When the H_i–Al_Zr complex in HfZrO4 (No. 7) (polar orthorhombic phase, Hf and Zr in alternate (001) planes, charge +1, spin 1/2, about C1 symmetry, nucleus: H with 1 O at 0.98 Å and 1 Hf at 2.46 Å, part of the defect, 3.36 Å from the atom with the most spin) is calculated with PBEsol on HSE06 geometries (remark: a lower, rearranged state exists), the A_iso(¹H) is 0.08 MHz, the ¹H dipolar hyperfine coupling T (A∥ = a_iso + 2T) is 1.80 MHz and the atomic spin population (Voronoi partitioning) is 0.002 electrons.